First-principles data

At the PET-OMat-S (machine-learned potential) level, a (11-20) slab of HfZr (space group P-6m2) (9.5 Å film) shows a surface energy of 1.8 J/m2.

According to r²SCAN, the (001) surface of Ag (space group Fm-3m) (10.1 Å film) has a density of states within about 0.2 eV of the Fermi level of 0.245 states/eV per atom.

At the r2SCAN+D3(BJ)-ATM level, a neutral indium monovacancy (V<sub>In</sub>) in InGa<sub>3</sub>Se<sub>4</sub> (space group P2<sub>1</sub>/m) (32-atom cell, from the pure elements) (remark: doubtful: it includes the strain energy of another functional's geometry) shows a formation energy of 2.6 eV.

According to GGA-PBE, a (110) slab of YSc<sub>3</sub>InN<sub>5</sub> (space group I4mm) (6.9 Å film) (remark: doubtful: it includes the strain energy of another functional's geometry) has a surface energy of 0.9 J/m2.

At the r²SCAN level, a neutral tantalum self-interstitial (Ta<sub>i</sub>) in half-Heusler TaRuSb (24-atom cell) shows a largest shift of a host atom of 0.091 Å.

According to GGA-PBEsol, a (100) slab of TiTaSi<sub>4</sub> (space group C2/m) (6.8 Å film) (remark: doubtful) has a density of states within about 0.2 eV of the Fermi level of 0.589 states/eV per atom.

At the GGA-PBEsol level, a (11-20) slab of AgCuClBr (space group P3m1) (6.0 Å film) shows an ionization potential of 5.6 eV.

According to DFT-LDA, a sheet of MoSeTe (space group P63mc) (1 layer) has a formation energy of -0.5 eV/atom.